{"formula": "β-sodium disulfide", "case": "biaxial ε_∥ = -0.5%, (0001) plane", "xc": "DFT (PBEsol)", "calculated band gap [eV]": 1.20}
{"formula": "BaO₆Sc₂Zr", "sg": "R32, no. 155", "xc": "HSE03", "calculated band gap [eV]": 4.27}